Computed values

According to r2SCAN meta-GGA, CaAgAl (space group Pnma) has a calculated bandgap of 0.00 eV.
At the HSE06 hybrid DFT level, Ga2SeS (space group P-3m1) shows a calculated bandgap of 2.14 eV.
According to r2SCAN meta-GGA, GdPdAl (space group Pnma) has a calculated bandgap of 0.00 eV.
According to GGA-PBE, TiTaO4 (space group Cmmm) (no spin) has a calculated bandgap of 0.00 eV.
At the HSE06 hybrid DFT level, AgHgSBr (space group Pmma) shows a calculated bandgap of 2.39 eV.
According to HSE06 hybrid DFT, BiHg3Te4Br (space group P63mc) has a calculated bandgap of 1.56 eV.
According to HSE06 hybrid DFT, K3AlAs2O6 (space group P-3m1) has a calculated bandgap of 4.46 eV.
According to r2SCAN meta-GGA, Tm4Rh3IrH6 (space group Im-3m) (remark: 4f levels left out) has a calculated bandgap of 0.00 eV.
According to GGA-PBE, YZrPd2 (space group Fm-3m) has a calculated bandgap of 0.00 eV.
At the r²SCAN+rVV10 level, Cu2HgSCl2 (space group C2/m) shows a calculated bandgap of 0.86 eV.
At the HSE06 hybrid DFT level, ordered Na0.5Li0.5InPo2 (space group I-4) shows a calculated bandgap of 1.22 eV.
According to HSE06 hybrid DFT, Cs2N5(N3) (space group Imm2) has a calculated bandgap of 4.56 eV.